| formula | symmetry | case | experimental value | method | remark | result |
|---|---|---|---|---|---|---|
| YIn₂Cu₃O₆ | No. 12 | (010) face, 15.2-Å-thick slab | - | PBEsol | - | calculated smallest direct gap 0.836 eV |
| fcc Ti | - | (110) face, 5.7-Å-thick slab | Ti (P63/mmc): work function = 4.2 eV (photoelectric emission) | rev-vdW-DF2 | - | work function 3.41 eV |
| HfS₃ | - | As_S center (4-fold site) in a sheet, 8.33% As doping | - | PBEsol | doubtful | net μ_spin per cell 0.108 Bohr magnetons; highest spin magnetic moment among all atomic sites 0.018 Bohr magnetons |
| ordered Si₁.₅Ge₁.₅N₄ | No. 6 | - | - | HSE06 | doubtful: it includes the strain energy of another functional's geometry | energy relative to the composition-weighted average of Si₃N₄ and Ge₃N₄ in their P63/m forms 17.30 meV/atom |